Calculated properties

According to HSE06, Hfᵢ diffusion in zinc-blende ZnS (charge state +2) (remark: this method missed its lab check) has a ΔE_m for three-dimensional migration of 0.72 eV. At the HSE06 level, Y_Hf in ferroelectric orthorhombic HfO₂ (remark: the host may rearrange around Y_Hf(+1); shallow levels aren't counted) shows a most positive stable charge state of 1 e.